Calculated properties

## AlC4CrTi6 (space group #187), (0001) in-plane biaxial strain of +1%
r²SCAN results
density of states within about 0.4 eV of the Fermi level: 0.388 states/eV per atom
spin polarisation near the Fermi level: 6.67 %
largest spin moment on one atom: 3.337 μB
energy relative to the unstrained cell: 3.051 meV/atom
mean in-plane stress, positive in tension: 3.969 GPa